Simulation summary

crystal; system; method; remark; result
H interstitial in amorphous In-Ga-Zn-O (In:Ga:Zn = 1:4:1); sample #2, 174 atoms; HISS + transition-state theory with r2SCAN prefactors; "a learned potential made the glass; the activation energy is too high, to judge by measurements"; trap-limited defect diffusivity at 100 °C as log10(D in cm²/s), EF at the CBM, trapping in charge state -1 -26.3
H_i in a-InGaZnO₄ (quench rate 270 K/ps); sample #5, 168 atoms; HSE06 + transition-state theory with r2SCAN prefactors; "a learned potential made the glass; the activation energy is too high, to judge by measurements"; "log10 D (cm²/s) at 100 °C, q = +1 -14.0; log10 D (cm²/s) at 200 °C, q = +1 -11.5; log10 D (cm²/s) at 300 °C, q = +1 -9.9; log10 D (cm²/s) at 400 °C, q = +1 -8.8"
interstitial hydrogen in amorphous Ga₂O₃; sample #6, 180 atoms; r2SCAN + transition-state theory; "a learned potential made the glass; the activation energy is too high, to judge by measurements"; "trap-limited defect diffusivity at 100 °C as log10(D in cm²/s), EF at the CBM, trapping in charge state -1 -22.5; trap-limited defect diffusivity at 200 °C as log10(D in cm²/s), EF at the CBM, trapping in charge state -1 -18.1; trap-limited defect diffusivity at 300 °C as log10(D in cm²/s), EF at the CBM, trapping in charge state -1 -15.2; trap-limited defect diffusivity at 400 °C as log10(D in cm²/s), EF at the CBM, trapping in charge state -1 -13.2"